Calculated properties

We ran HSE06+SOC on electron transport in ZnSeO3 (space group Pnma) and found that its absolute Seebeck coefficient S(T = 300 K) at doping level N = 1e+18 cm⁻³ is -585 μV/K, its absolute Seebeck coefficient S(T = 300 K) at doping level N = 1e+19 cm⁻³ is -388 μV/K, its absolute Seebeck coefficient S(T = 300 K) at doping level N = 1e+20 cm⁻³ is -205 μV/K and its absolute Seebeck coefficient S(T = 300 K) at doping level N = 1e+21 cm⁻³ is -70 μV/K.

We ran DFT-r2SCAN on Ru2Ca2O7 (space group Fd-3m) and found that its mean vibrational wavenumber of the Ca sublattice is 196 cm-1, its mean vibrational wavenumber of the Ru sublattice is 248 cm-1 and its mean vibrational wavenumber of the O sublattice is 416 cm-1.

When InAsS3 (space group Cmc2_1) is calculated with HSE06+SOC, the intrinsic carrier conc. (T = 900 K) is 1.2e+16 per cm³.

We ran r²SCAN+rVV10 on Ba2ScAlTe5 (space group Cmc21) (at 300 K) and found that its a-axis lattice thermal conductivity of a single 100 nm grain is 2.1 W/(m K), its lattice thermal conductivity along the b axis within a single 100 nm grain is 0.44 W/(m K) and its lattice thermal conductivity κ_L of an individual 100 nm crystallite along the c axis is 0.70 W/(m K).